DFT results

## AsGaInP(0 1 0) slab in Cm, 4.1 Å film
r2SCAN results
ionization potential: 5.75 eV

## wurtzite silicon carbide(11-20) slab, 10.8 Å film, hydrogen-capped
PBEsol results
ionization potential: 5.03 eV